compound	symmetry	case	functional	calculated smallest direct gap [eV]
rubidium magnesium antimonide (RbMgSb)	P4/nmm	(100) facet, 12.1 Å film	HSEsol+SOC	1.298
MgCd$_{2}$STe$_{2}$ (010)	Cm	11.0 Å film	PBEsol	1.788
SnPtS$_{2}$Se$_{2}$	Cm	-	r2SCAN+D3(BJ)	1.292
ordered ReS0.5Te1.5	#2	2D sheet, number of layers: 1	vdW-DF	1.261